Computed values

Fe2Si (diiron silicide) (P-3m1), -0.5% (0001) biaxial strain by MS1 (remark: doubtful) -> density of states within about 0.2 eV of the Fermi level 0.253 states/eV per atom, spin polarisation near the Fermi level 97.20 %, largest spin moment on one atom 2.669 μB
In2SSn (Cm) by DFT-r2SCAN -> volume 32.1 Å³ per atom
Al2O9Sr3Ti (P-3m1) by DFT-PBEsol -> formation energy -2.94 eV per atom
Co2In2LaY3 (Cm), +1% (001) biaxial strain by DFT-r2SCAN -> volume 25.0 Å³ per atom
Cd2GeP4Sn (Ama2) by DFT-PBEsol -> volume 23.9 Å³ per atom
S4SbSr (P-1) by DFT (LDA) -> calculated smallest direct gap 0.786 eV
Ca2MnO4 (dicalcium manganate) (I4/mmm) by WC (remark: not the ground state) -> density of states within about 0.2 eV of the Fermi level 0.214 states/eV per atom, spin polarisation near the Fermi level 99.76 %, largest spin moment on one atom 2.501 μB; vs experiment: ordered moment = 2 μB (tetragonal, for Mn, 4.2 K)
AgAuPd2Sn4 (P-3m1) by DFT-PBEsol -> volume 21.0 Å³ per atom
CN5Nb3Ti3 (P3m1), with the lattice vectors of Ti3Cr3CN5 by DFT-PBEsol -> density of states within about 0.4 eV of the Fermi level 0.376 states/eV per atom
BBiOV (P4/nmm) by SevenNet-0 (machine-learned potential) -> volume 17.6 Å³ per atom
Ba2BiLaO6 (R-3) by DSH -> calculated smallest direct gap 4.725 eV; vs experiment: Ba2BiLaO6 (monoclinic double perovskite, C2/m): optical gap = 1.77 eV (powder, diffuse reflectance)
C12H16Cl2AuN4O2 (P-1), -1.6% (001) biaxial strain by HSE06+D3(BJ) -> calculated band gap 0.00 eV
C2H3AuClN (P21/m), at a pressure of 1.5 GPa by M08-SO -> calculated smallest direct gap 6.752 eV
BePbTe4Tl2 (Fmm2) by DFT-PBEsol -> formation energy -0.14 eV per atom
LiLu2O6Ru (C2/m) by DFT-HSE06 -> calculated band gap 2.10 eV
Ca2CoO2S2Zn (P3m1) by B3PW91 -> magnetic moment 0.38 μB per atom